Calculated properties

According to r2SCAN meta-GGA, L10 CoPt (AFM, alternating (100) planes) (remark: doubtful: it includes the strain energy of another functional's geometry) has a total energy with respect to the ferromagnetically initialised solution of 33.91 meV per Co atom.